Simulation summary

Hg2 Se1 Te5 Zn4 [P3m1, No. 156], point defect Au_Zn (site 1 of 4), 1 out of 12 / hybrid DFT (HSE06) (remark: doubtful) / calculated widest band gap in the vicinity of the Fermi level: 0.640 eV
NbPtCu4 [F-43m], Au substituting for Cu, 1 in 16 / DFT-PBEsol / density of states N(E) averaged over approximately EF ± 0.4 eV: 0.501 states/eV per atom
Pt6Pd2Cu [P-6m2], Ir substituting for Pt (next to 3 Pd and 9 Pt), 4.17% Ir / MN12-SX (remark: doubtful) / density of states N(E) averaged over approximately EF ± 0.4 eV: 0.652 states/eV per atom
Al3 Pd5 [Pbam, No. 55], point defect Au_Pd (next to 5 Al and 7 Pd), 1 out of 20 / vdW-DF-cx / density of states N(E) averaged over approximately EF ± 0.4 eV: 0.344 states/eV per atom
Cu5 Pt1 [Cm, No. 8], neutral point defect Cu_Pt, 36-atom simulation cell / DFT (r2SCAN) / density of states N(E) averaged over approximately EF ± 0.4 eV: 0.344 states/eV per atom
Cd1 Hg2 S4 Zn1(100) [I-42m, No. 121], film thickness 8.6 Å / hybrid DFT (HSE06) / ionization potential: 6.9 eV
Li2 S4 Th1 Tl2 [C2/m, No. 12], neutral point defect Li_Th, 36-atom simulation cell / hybrid DFT (HSE06) (remark: doubtful: the moment doesn't fit the electron count, so bands are partly filled on this k-mesh) / calculated widest band gap in the vicinity of the Fermi level: 2.366 eV / calculated HOMO-LUMO gap: 0.000 eV / total magnetic moment per cell: 0.503 Bohr magnetons / largest on-site spin moment: 0.059 Bohr magnetons
Ba2 Bi2 Zn1 [C2/c, No. 15] / MS-B86bl / calculated widest band gap in the vicinity of the Fermi level: 0.252 eV / calculated HOMO-LUMO gap: 0.252 eV
C2 P1 Se1 Ti4 [P-6m2, No. 187], point defect B_C, 1 out of 8 / DFT-PBEsol / density of states N(E) averaged over approximately EF ± 0.4 eV: 0.454 states/eV per atom
K2AuI2Br3 [P1] / hybrid DFT (HSE06) / formation energy from the elements: -1.0 eV per atom
Al3 Ni4 Zn1 [P4/mmm, No. 123], point defect Pb_Al (site 1 of 2), 1 out of 12 / DFT (r2SCAN) / cell parameter a: 2.893 Å / c: 11.50 Å / ⟨d⟩ from the doped site to its 8 NNs: 2.629 Å / relative change in mean atomic volume: 2.873 %
Pb4 Se1 Te3 [P-1, No. 2], point defect In_Pb (next to 1 Se and 5 Te), 1 out of 16 / hybrid DFT (HSE06) (remark: doubtful: it includes the strain energy of another functional's geometry) / energy of substitution: 0.6 eV